rev-vdW-DF2//r²SCAN+rVV10 gives the reaction O-H* + ZnEt2 → O-ZnEt* + C2H6 (first ligand exchange) on hydroxylated ZrO₂(1̄11) (monoclinic) with 2.3 terminal OH, 2.3 bridging OH and 2.3 H₂O per square nanometre (1.33 nm² cell) (remark: not checked against measurements; other bonds change too) a ΔE_rxn from the separated reactants to the separated products of -1.05 eV, a reaction energy to the adsorbed product state, referenced to the separated reactants, before desorption of -1.28 eV and a desorption energy of the gaseous product of 0.22 eV. r²SCAN+rVV10//rev-vdW-DF2 predicts that the decomposition of NH₃* to NH₂* + H* over Al/Co-terminated CoAl(110) in the presence of coadsorbed AlCl (6.6 nm⁻²) (0.91 nm² cell) (remark: not checked against measurements; the slab's lower magnetic state isn't used) has a reaction energy with each species adsorbed separately of -0.25 eV. optB88-vdW//rev-vdW-DF2 gives the reaction Hf(NH3)F4* → Hf(NH2)F4* + H* on Hf/N-terminated HfN(100) (remark: this method puts whole depositions too far uphill) a reaction energy with each species adsorbed separately of -1.52 eV. optB88-vdW//rev-vdW-DF2 predicts that the reaction CoCl2* → CoCl* + Cl* on Co/Si-terminated CoSi(100) precovered with 15.4 H per nm² (1.17 nm² cell) (remark: this method puts whole depositions too far uphill; the program warned about an electronic state) has a reaction energy with each species adsorbed separately of 0.27 eV. rev-vdW-DF2 predicts that CH₃CH(CH₂)CH₃* → CH₃C(CH₂)CH₃* + H* on Al-terminated Al₃Ta(110) with 17.2 Al/nm² preadsorbed (1.4 nm² cell) (remark: not checked against measurements; the surface itself rearranges) has a reaction energy with each species adsorbed separately of 0.38 eV. rev-vdW-DF2 gives the reaction MoO2Cl2* + Si* → MoO2Cl* + SiCl* on Si-terminated Mo3Si(110) precovered with 11.8 O per nm² (1.35 nm² cell) (remark: this method puts whole depositions too far uphill; the surface itself rearranges; the layer rearranges into a higher form than its reference, and a lower one may exist; it may split as it lands; an adsorbed state may be short-lived; the layer has a lower arrangement that the search missed) a reaction energy with each species adsorbed separately of -1.02 eV. rev-vdW-DF2 on r²SCAN+rVV10 geometries gives the reaction Si-H + HBr → Si-Br + H2 of one molecule with one Si-H bond in silicon-rich hydrogenated amorphous silicon nitride (SiN:H) with 13% H (modelled as Si52N56H16) (at one 1.49 Å bond picked as typical, with the attacked Si bonded to 2 H and 2 N, and the leaving H to 1 Si) (remark: the same calculation in r2SCAN+rVV10 missed its lab check on reaction energies; the glass is a bond-switching model) a reaction energy E_rxn (w.r.t. the isolated molecule and bare glass, by-product outgassed, negative if downhill) of -0.41 eV. r²SCAN+rVV10//rev-vdW-DF2 predicts that chlorine-assisted abstraction HCOOH* + Cl* → HCOO* + HCl* on Rh(211) precovered with 5.6 Cl per nm² (1.07 nm² cell) (remark: not checked against measurements; the slab's lower magnetic state isn't used) has a reaction energy with each species adsorbed separately of 0.33 eV. rev-vdW-DF2 on r²SCAN+rVV10 geometries predicts that the reaction Si-N + CH3OH → Si-OCH3 + H-N of one molecule with one Si-N bond in a-Si₂N₂O (at one 1.72 Å bond picked as typical, with the attacked Si bonded to 4 N, and the leaving N to 3 Si at angles of 118° and 128° to the bond) (remark: the same calculation in r2SCAN+rVV10 missed its lab check on reaction energies; a learned potential made the glass; other bonds change too; the attacked bond doesn't fully break) has a reaction energy relative to the gas-phase molecule and the pristine glass (negative = exothermic) of 2.04 eV. rev-vdW-DF2 on r²SCAN+rVV10 geometries gives the reaction C=C + HBr → C(Br)-CH of one molecule with one C=C bond in hydrogen-containing amorphous carbon (36 at.% H, cell formula C₉₆H₅₄) (at one 1.35 Å bond picked for a low transition state, with the attacked C bonded to 1 H and 2 C, and the double bond's other C to 1 H and 2 C at angles of 118° and 125° to the bond) (remark: the same calculation in r2SCAN+rVV10 missed its lab check on reaction energies; the glass is a bond-switching model) a reaction energy relative to the gas-phase molecule and the pristine glass (negative = exothermic) of -0.15 eV. RPBE//rev-vdW-DF2 gives the reaction CHCC* → CH* + C2* on Al/Cu-terminated θ-CuAl₂(101) (remark: not checked against measurements; the surface itself rearranges) a reaction energy with each species adsorbed separately of 1.16 eV. r²SCAN+rVV10//rev-vdW-DF2 gives the H₂* → 2H* step on Ru(0001) precovered with methylcyclopentadienyl (MeCp) at 2.5 per nm² (1.59 nm² cell) (remark: not checked against measurements; an adsorbed state may be short-lived) a reaction energy with each species adsorbed separately of -0.87 eV. rev-vdW-DF2 predicts that I atom transfer from adsorbed SiBr₂I₂ to the Si-terminated Mo₅Si₃(110) surface, leaving SiBr₂I* (remark: not checked against measurements) has a reaction energy with each species adsorbed separately of -0.47 eV. r²SCAN+rVV10//rev-vdW-DF2 gives bond scission in adsorbed SiIOCH(CH₃)₂ yielding SiOCH(CH₃)₂* + I* on the Si/Ti-terminated (131) plane of the C54 polymorph of TiSi₂ (Miller indices for a < b < c) (remark: not checked against measurements) a reaction energy with each species adsorbed separately of -0.26 eV. r²SCAN+rVV10//rev-vdW-DF2 gives the reaction Si2H6* → 2 SiH3* on Ni/Si-terminated NiSi(111) precovered with 1.9 dmap per nm² (1.54 nm² cell, dmap: 1-dimethylamino-2-propoxide) (remark: not checked against measurements; an adsorbed state may be short-lived; the layer has a lower arrangement that the search missed) a reaction energy with each species adsorbed separately of -1.63 eV. rev-vdW-DF2//r²SCAN+rVV10 gives the reaction SiH2Cl* → SiH2* + Cl* (further dissociation; following SiH2Cl2 → SiH2Cl* + Cl*; the grafted Si is bonded to three W of the surface) on bare W(110) (1.13 nm² cell) (remark: not checked against measurements) a reaction energy (ΔE_rxn) of -0.82 eV. HSE06-D3(BJ)//r²SCAN+rVV10 gives the reaction O-Zr(NEtMe)3* → O-Zr(NEtMe)(NMeCHMe)* + HNEtMe (hydrogen transfer between ligands; following O-H* + Zr(NEtMe)4 → O-Zr(NEtMe)3* + HNEtMe; the grafted Zr is bonded to one O and one OH of the surface) on α-cristobalite SiO₂(101) with a single-silanol surface concentration of 4.9 × 10¹⁴ cm⁻² (1.63 nm² cell) (remark: not checked against measurements; other bonds change too) a ΔE_rxn (to separated products) of 1.67 eV, a reaction energy to the adsorbed products, before desorption of 0.46 eV and a desorption energy of the gas-phase product of 1.21 eV. RPBE//rev-vdW-DF2 predicts that the reaction Si3H8* → SiH3SiHSiH3* + H* on Si-terminated CoSi2(111) precovered with 9.0 Cl per nm² (1.12 nm² cell) (remark: not checked against measurements; the surface itself rearranges; the layer rearranges into a higher form than its reference, and a lower one may exist; may include a further rebuilding of the surface) has a reaction energy with each species adsorbed separately of 2.65 eV. optB88-vdW//rev-vdW-DF2 gives MoO₂Br₂* → MoO₂Br* + Br* on the Mo/Si-terminated (110) surface of tetragonal MoSi₂ (remark: this method puts whole depositions too far uphill) a reaction energy with each species adsorbed separately of 0.06 eV. RPBE//r²SCAN+rVV10 gives the reaction O-H* + MgCp2 → O-Mg(C5H5)* + CpH (first ligand exchange) on hydroxylated α-Al2O3(0001), with 5.1 terminal OH and 5.1 bridging OH per nm² (1.37 nm² cell) (remark: not checked against measurements; other bonds change too) a ΔE_rxn (separated reactants → separated products) of 0.05 eV, a ΔE_rxn from separated reactants to products still adsorbed on the surface of 0.42 eV and a desorption energy of the gas-phase product of -0.37 eV. r²SCAN on r²SCAN+rVV10 geometries predicts that the reaction Al-N + H2 → Al-H + H-N of one molecule with one Al-N bond in a-Al₃O₃N (at one 1.89 Å bond picked as typical, with the attacked Al bonded to 1 O and 3 N, and the leaving N to 4 Al at angles of 82°, 88° and 114° to the bond) (remark: the same calculation in r2SCAN+rVV10 missed its lab check on reaction energies; a learned potential made the glass; other bonds change too; the search is unsure in glasses with a metal; the attacked bond doesn't fully break) has a reaction energy relative to the gas-phase molecule and the pristine glass (negative = exothermic) of 1.71 eV. rev-vdW-DF2//r²SCAN+rVV10 predicts that the etch step (*Ge)2(*GeBr)GeBr + F(g) → (*Ge)2GeBrF + *GeBr• (F• breaking the Ge-Ge dimer bond) on Br-terminated Ge(100)-(2×1), one Br per dimer atom (1.28 nm² cell) (remark: not checked against measurements) has an E(product) − E(separated reactants) of -2.99 eV and an E_rxn at the lowest-energy site found, separated reactants → product of -3.41 eV. rev-vdW-DF2//r²SCAN+rVV10 predicts that the ligand transfer F* + HBr → Br* + HF, which hands Br to a top Al atom (originally bonded to 5 F) on surface site with coordination number 5 on α-AlF₃(011̄2) (1.92 nm² cell) (remark: not checked against measurements; the ligand ends on another atom) has a ΔE_rxn (separated reactants → separated products) of 0.38 eV. r²SCAN+rVV10//rev-vdW-DF2 gives the reaction Si2H6* → SiH3SiH2* + H* on Si-terminated MnP-type RhSi(011) (axes b < a < c) precovered with 4.4 PF3 per nm² (1.58 nm² cell) (remark: not checked against measurements; an adsorbed state may be short-lived) a reaction energy with each species adsorbed separately of -0.68 eV.